Computed values

Q: What does DFT (LDA) give for planar-constrained hexagonal h-GaN with 4.17% of the cations replaced by In (stress-free, one quasi-random Ga46In2N48 cell) (remark: not checked against measurements)?
A: The lattice constant a is 3.294 Å and the lattice constant c is 4.694 Å.

Task: estimate the transition-state theory on r2SCAN+rVV10 result for an isolated Co adatom on one Mo layer pseudomorphic with Ta(110) (remark: not checked against measurements; the added element's arrangement is assumed; the prefactor is assumed, and may be tenfold off).
Answer: rate per path of exchange with a surface atom (25 °C) 0.0012 s⁻¹, rate per path of exchange with a surface atom (100 °C) 1.3 s⁻¹, rate per path of exchange with a surface atom (250 °C) 3800 s⁻¹ and rate per path of exchange with a surface atom (400 °C) 320000 s⁻¹

Q: What does RPBE + harmonic transition-state theory on rescaled r2SCAN geometries and vibrations give for N migration by the interstitial mechanism in TiSi (space group Pnma) (in the fastest direction, along [010]) (remark: not checked against measurements)?
A: The log10 of the diffusivity in m²/s (100 °C) is -19.4, the log10 of the diffusivity in m²/s (400 °C) is -13.7, the log10 of the diffusivity in m²/s (800 °C) is -11.0, the activation energy of diffusion (Arrhenius slope at 400 °C) is 0.94 eV and the log10 of the diffusion prefactor D0 in m²/s (400 °C) is -6.6.

Q: What does r2SCAN+rVV10 give for the reaction O-H* + HfCp(OMe)3 → O-Hf(OMe)3* + CpH (HfCp(OMe)3 = (cyclopentadienyl)trimethoxohafnium) at a full inhibitor layer of bis(dimethylamino)dimethylsilane (bound by SiMe2(NMe2)2 + H* → SiC4H12N* + C2H7N; 1.7 per nm²), less one molecule per cell, on amorphous HfO2 with 6.7×10¹⁴ OH/cm² (1.19 nm² cell) (remark: not checked against measurements; one patch of a glass that a learned potential made)?
A: The reaction energy (from the separated reactants to the adsorbed products) is -1.37 eV and the reaction energy (from the separated reactants to the separated products) is -0.67 eV.

Task: estimate the DD-r2SCAN result for the B–O complex (BC–OC) in zincblende carborundum (in its lowest form at each charge) (remark: not checked against measurements).
Answer: relaxation volume (charge +1, Fermi level at the valence band top) 3.7 Å³, relaxation volume (charge +1, Fermi level at the conduction band bottom) 3.4 Å³, slope of the formation energy with tensile biaxial strain in the (001) plane (charge +1, Fermi level at the valence band top, minimum over orientations) -84 meV/%, slope of the formation energy with tensile biaxial strain in the (001) plane (charge +1, Fermi level at the valence band top, maximum over orientations) -49 meV/%, slope of the formation energy with tensile strain under uniaxial stress along [110] (charge +1, Fermi level at the valence band top, minimum over orientations) -66 meV/% and slope of the formation energy with tensile strain under uniaxial stress along [110] (charge +1, Fermi level at the valence band top, maximum over orientations) -17 meV/%

Q: What does r2SCAN on r2SCAN+rVV10 geometries give for a surface Mo atom (bonded to 10 Mo, and to Cl of the adsorbate; level with the adsorbate-free surface's top heavy atom; one of 8 alike) beside reacted MoCl5 (split into ClMo (on Mo) and 4 × Cl (on Mo)) on pristine molybdenum (110) substrate (coverage 0.89 per nm²) (remark: other products may be lower)?
A: The Bader charge of Mo (ground state) is 0.16 e, the Bader charge of Mo (with the core hole, counting its charge) is -0.28 e and the range of the initial-state Mo 3d5/2 shifts over the like atoms (highest less lowest) is 0.23 eV.

Q: What does DFT-r2SCAN give for an O atom (bonded to 1 In, 1 Ga and 1 Zn; 2.95 Å from the defect) at an O vacancy holding two H (charge +2; as one H on metal and a hydroxyl; the missing O was bonded to 3 In and 1 Zn; nearest metals In at 2.0 Å, Zn at 2.1 Å, In at 2.3 Å, In at 2.7 Å and Ga at 3.1 Å) in amorphous phase of In-Ga-Zn-O with 4:2:3 cation stoichiometry (remark: such values missed their lab check; a learned potential made the glass)?
A: The quadrupole coupling C_Q of ¹⁷O is 5.30 MHz and the field-gradient asymmetry η is 0.48.

Task: estimate the PBE0-D3(BJ)//ωB97X-D3(BJ) result for the gas-phase ion-pair formation e⁻ + CHF2Br → CF2Br⁺ + H⁻ + e⁻ (remark: not checked against measurements).
Answer: thermochemical threshold energy at 0 K 11.90 eV

As measured, Nb2CAs (P63/mmc) has a = 3.31, c = 11.9 Å (MAX phase).
Q: What does DFT-r2SCAN give for Nb2CAs MAX phase?
A: The lattice constant a is 3.343 Å and the lattice constant c is 11.884 Å.

Q: What does RPBE ΔSCF on r2SCAN+rVV10 geometries give for an N atom (in C6H18N3Si; bonded to 2 C and Si) of reacted SiH(NMe2)3 (split into C6H18N3Si (on Al and Ni) and H (on Ni)) on pristine NiAl(110) (coverage 1.08 per nm²) (remark: its lab check passed, but had no case like this; other products may be lower; the hole is probably overscreened in this small cell)?
A: The core-level N 1s binding energy (from the Fermi level, calibrated to one measured line) is 398.83 eV.

Task: estimate the RPBE//rev-vdW-DF2 result for the reaction Hacac* → acac* + H* on Al-terminated θ-CuAl2(001) (Hacac: acetylacetone (enol), acac: acetylacetonate) (remark: not checked against measurements; the surface itself rearranges).
Answer: reaction energy (each species adsorbed separately) -0.72 eV

Task: estimate the B3LYP-D4/C-PCM with no outer waters result for the neutral complex [MoOF3(H2O)2] in water (distorted octahedral, doublet).
Answer: highest harmonic wavenumber 3828 cm-1